DFT results

According to PBEsol ΔSCF on r2SCAN+rVV10 geometries, a Si atom (in C8H20N2Si; bonded to 2 N, and to 2 Ru of the surface) of reacted SiH2(NHtBu)2 (split into C8H21N2Si (on Ru) and H (on Ru)) on bare Ru(0001) (coverage 0.63 per nm²) (remark: not checked against measurements; other products may be lower) has a core-level Si 2p3/2 binding-energy shift (relative to Si bonded to 2 H and 2 N in gaseous SiH2(NHtBu)2, after adding the adsorbate-free surface's work function) of -0.84 eV.

According to r2SCAN+rVV10, the ML BN/ML In$_{2}$Te$_{3}$ vdW heterostructure (In$_{2}$Te$_{3}$ in the polar α-In$_{2}$Se$_{3}$ phase) (√3×√3 on 1×1 cells, rotated by 30°, the polar layer strained to fit) (remark: not checked against measurements) has a biaxial strain of the α-In2Se3-type In2Te3 layer of 0.05 %, a magnitude of the electrostatic potential step across a lone α-In2Se3-type In2Te3 layer on this lattice of 1.005 V and a BN layer biaxial strain of 0.00 %.

At the rev-vdW-DF2//r2SCAN+rVV10 level, the reaction (O)2Al(OiPr)* + H2O → (O)2Al(OH)* + iPrOH (co-reactant's ligand exchange; following O-H* + AlMe2(OiPr) → O-AlMe(OiPr)* + CH4 and then O-H* + O-AlMe(OiPr)* → (O)2Al(OiPr)* + CH4; the grafted Al is bonded to one Al, two O and one OH of the surface) on hydroxylated α-Al$_{2}$O$_{3}$(0001) with 15.3 bridging OH/nm² (1.37 nm² cell) (remark: r2SCAN+rVV10 missed its lab check on barriers) shows an activation barrier relative to the adsorbed state of 0.58 eV, an E$_{TS}$ − E(separated reactants) of -0.13 eV, an activation energy of the reverse reaction starting from the adsorbed products of 0.34 eV and a ΔE‡_overall, largest rise from any state to a subsequent one, desorption step included of 0.84 eV.

According to optB88-vdW//r2SCAN+rVV10, Mo(C6H6)2 adsorbed on amorphous SiO$_{2}$ with 4.1 OH per 100 Å² of surface (1.45 nm² cell) (remark: not checked against measurements; a structure isn't fully relaxed; one patch of a glass that a learned potential made; the slab has a lower form) has a ΔE$_{ads}$ for the molecularly adsorbed state (negative = stable) of -1.21 eV.

At the ωB97M-V//PBE0-D3(BJ) in PySCF level, the gas-phase reaction MoCp(CO)2(NO) → Mo(CO)2(NO) + Cp (remark: not checked against measurements; unsure, as CCSD(T) disagrees) shows a bond-breaking enthalpy at 298 K of 507.7 kJ mol⁻¹.

At the r2SCAN level, an In atom (bonded to 6 O; 3.24 Å from the defect) at interstitial H (charge -1; as H on metal; nearest metals In at 1.9 Å, In at 1.9 Å, In at 2.1 Å, In at 3.0 Å and In at 3.2 Å) in indium zinc oxide (amorphous, 5 In per 1 Zn) (remark: not checked against measurements; a learned potential made the glass; usually not the lowest form at this charge; without the cell's charged background, about 0.2 eV higher per unit of positive charge; with the core hole its sign may differ) shows an In 1s binding energy shift in the initial-state approximation, relative to the In mean in the pristine film of 0.05 eV and an In 1s binding energy shift in the initial-state approximation, relative to the same atom without the defect of 0.05 eV.

At the HSE06 on r2SCAN geometries level, P_Si at a 90° Si-core Shockley partial on the (0001) basal plane of SiC [P6$_{3}$mc] (4H polytype, Burgers vector 1/3⟨1-100⟩, line along ⟨11-20⟩, glide plane (0001), core structure: glide set, with the double-period reconstruction, one defect per 12.3 Å of line) (remark: not checked against measurements) shows a thermodynamically stable defect charge state at the core, midgap Fermi level of 1 e, a ground-state charge of the defect in bulk material away from the dislocation, E$_{F}$ at the middle of the band gap of 1 e and a core-site defect level (+1/0) above bulk E$_{v}$ of 2.79 eV.

At the r2SCAN+rVV10 level, the band of the Si-H stretch of SiH bonded to three Si (2 modes per cell) at the reacting site before the step Si-H* + HfBr4 → Si-HfBr3* + HBr on H–Si(100)(2×1) with one Si–H bond per dimer atom (1.2 nm² cell) shows an ω$_{harm}$ (intensity-weighted mean) of 2156 cm^-1, a Morse-corrected vibrational frequency of 2075 cm^-1 and a harmonic wavenumber after deuteration (H → D) of 1551 cm^-1.

At the HISS level, substitutional N at the O site in a-InGaZnO with In:Ga:Zn = 1:1:4 (at an O site originally bonded to Zn at 1.94 Å, Zn at 1.99 Å, Zn at 2.01 Å, Zn at 2.02 Å, Fermi level at the conduction band minimum, against ½N2 and ½O2) (remark: a learned potential made the glass; not checked against measurements, and a related check on crystals missed; one site in one model; may include the glass's own relaxation) shows a defect formation energy, q = -1 of 3.65 eV.

At the r2SCAN+rVV10 level, (Al, Ta) co-doped rutile TiO$_{2}$ with 1 Al and 1 Ta on Ti sites in 8 formula units (lowest arrangement found, (001) film at +2% biaxial strain, space group Cm) (remark: not checked against measurements) shows an Al-site ECoN of 5.8, a maximum displacement of aluminum atoms from their ideal sites of 0.02 Å, an avg. bond distance for Ta of 1.981 Å, a smallest nearest-neighbor distance around Ta of 1.946 Å, a Ta-site ECoN of 5.9 and a maximum displacement of tantalum atoms from their ideal sites of 0.09 Å.

At the HSE06 on r2SCAN geometries level, an In atom (neighbours O at 2.07, 2.17, 2.20, 2.24 and 2.32 Å; nearest metal Ga at 3.09 Å; 2.11 Å from the defect) at an O vacancy (charge +1; the missing O was bonded to 2 In and 2 Ga; nearest metals Ga at 1.9 Å, In at 2.1 Å, Ga at 2.5 Å, In at 2.6 Å and Ga at 3.4 Å) in a-InGaZnO$_{4}$ at a low density of 5.53 g/cm³ (remark: not checked against measurements; a learned potential made the glass; this method's Ga and In couplings were 30 to 70% too small in two measured radicals; the isotropic part lacks core polarization; this form is never the stable one in HSE06) shows a Fermi contact term for ¹¹⁵In of 1040 MHz, a ¹¹⁵In A-tensor principal value (smallest by absolute value) of 1000 MHz, a ¹¹⁵In HFCC (intermediate-magnitude principal component) of 1003 MHz and a ¹¹⁵In HFCC (largest-magnitude principal component) of 1117 MHz.

According to rev-vdW-DF2, AlCl3 adsorbed on W(110), with half a layer of O in threefold hollows (2×1) (coverage 0.88 per nm², intact) (remark: not checked against measurements; counts from the monomer, though the vapour can be largely dimers; at best metastable, as a reacted form is lower in r2SCAN+rVV10) has an E$_{ads}$ (negative for stable adsorption) of -1.67 eV.

According to LAK + Boltzmann transport, F-covered fluorite NiSi$_{2}$(111) (Si-terminated substrate, 8.0 adatoms per nm², randomly placed and annealed) (mean of 2 samples, cut with its top layer 0.78 Å above the next (Ni) layer, 151 Å² surface cell) (remark: the same calculation in r2SCAN missed its lab check on pure metals) has a diffusivity of surface scattering, 1 - p (0 if perfectly specular) of 0.698 and a dρ/d(1/t) per surface in the thick-film limit of 21.87 μΩ cm nm.

At the RPBE//r2SCAN+rVV10 level, the removal of one surface atom as H2O(g) on hydroxylated rutile SnO2(110), with 4.7 terminal OH and 4.7 bridging OH per nm², after adsorbing 3.1 HCl per nm² (1.29 nm² cell) (remark: not checked against measurements; an upper bound; sensitive to the slab's thickness) shows a lowest-energy removal cost among the sites examined, any ligands taken off the surface of 0.41 eV.

According to LDA, Al$_{0.75}$Sc$_{0.25}$N in the flat-layer P6_3/mmc-type hexagonal structure (planarity imposed), 16.7% of cation sites occupied by In (stress-free, one quasi-random Al28Sc12In8N48 cell) (remark: not checked against measurements) has a relative energy with respect to the wurtzite phase of 137.3 meV per formula unit.

According to r2SCAN ΔSCF on r2SCAN+rVV10 geometries, a surface Hf atom (bonded to 3 O and 4 F, and to O of the adsorbate; 2.2 Å below the adsorbate-free surface's top heavy atom) beside intact adsorbed Mo(CO)6 on fluorinated monoclinic HfO$_{2}$($\bar{1}$11) with a surface F density of 18.3 × 10¹⁴ cm⁻² (coverage 0.76 per nm²) (remark: its lab check passed, but had no case like this; the surface is metastable, as it has a lower form; a bond of the surface opens; less sure, as electrons probably drifted into a level that the hole pulls down; less sure for a transition metal in a compound) has a Hf 4f7/2 chemical shift referenced to the substrate's own Hf 4f7/2 line of 0.90 eV and a relaxation contribution to the Hf 4f7/2 chemical shift with respect to the substrate peak of 0.08 eV.